SiH2I* ⟶ SiHI* + H* at the Ni-terminated (100) facet of δ-phase Ni2Si (lattice constants b < a < c) by rev-vdW-DF2 (remark: this method missed its lab check; a pose with a barely broken bond is lower) -> activation barrier from the adsorbed reactant 0.45 eV